Simulation summary

DFT-PBEsol run on ordered GaSe1.75S0.25 in P1 finished: longitudinal wave velocity of the polycrystalline aggregate = 3.094 km s⁻¹, transverse wave speed cT in a polycrystalline solid = 1.874 km s⁻¹, Debye temperature from elastic constants = 214.0 K
DFT-PBEsol run on V5Cu in Cmmm finished: longitudinal wave velocity of the polycrystalline aggregate = 6.202 km s⁻¹, transverse wave speed cT in a polycrystalline solid = 2.841 km s⁻¹, Debye temperature from elastic constants = 408.9 K